First-principles data

With EAM (force field), we obtain for L10 AuPd in P4/mmm, tetragonal a relative energy E_rel (reference: R-3m ordering) of -10.60 meV per atom. With AM05, we obtain for MgZnSe2 in Imma a relative energy E_rel (reference: R-3m ordering) of -3.509 meV per atom. Calculations on tetragonal ordered Sn0.5Ge0.5Te in P4/mmm, tetragonal with GGA-PBE yield a relative energy E_rel (reference: R-3m ordering) of 24.01 meV per atom. Calculations on cubic AlMg in Fd-3m, cubic with DFT-LDA (remark: doubtful: it includes the strain energy of another functional's geometry) yield a relative energy E_rel (reference: R-3m ordering) of 11.81 meV per atom. Calculations on tetragonal ordered Sc0.5Ga0.5N in P4/mmm, tetragonal with WC (remark: doubtful: it includes the strain energy of another functional's geometry) yield a relative energy E_rel (reference: R-3m ordering) of 57.99 meV per atom. Calculations on cubic ordered Mg0.5Zn0.5O in Fd-3m, cubic with GGA-PBE (remark: doubtful: it includes the strain energy of another functional's geometry) yield a relative energy E_rel (reference: R-3m ordering) of 0.149 meV per atom. Calculations on Pb2SeTe in P4/mmm (P2/m order with 67% unlike pairs) with GGA-PBEsol yield a relative energy E_rel (reference: R-3m ordering) of 27.47 meV per atom. With GGA-PBE, we obtain for tetragonal ordered AgCl0.5Br0.5 in P4/mmm, tetragonal a relative energy E_rel (reference: R-3m ordering) of 1.937 meV per atom. Calculations on LiInTe2 in P4/mmm with GGA-PBEsol yield a relative energy E_rel (reference: R-3m ordering) of 46.65 meV per atom. With GGA-PBEsol, we obtain for Sn2SSe in P4/mmm (remark: doubtful: it includes the strain energy of another functional's geometry) a relative energy E_rel (reference: R-3m ordering) of 11.20 meV per atom. Calculations on orthorhombic BiKS2 in Cmmm, orthorhombic (P2/m order with 67% unlike pairs) with GGA-PBEsol yield a relative energy E_rel (reference: R-3m ordering) of 249.7 meV per atom. With r2SCAN meta-GGA, we obtain for cubic TaScC2 in Fd-3m, cubic (remark: doubtful: it includes the strain energy of another functional's geometry) a relative energy E_rel (reference: R-3m ordering) of 0.269 meV per atom.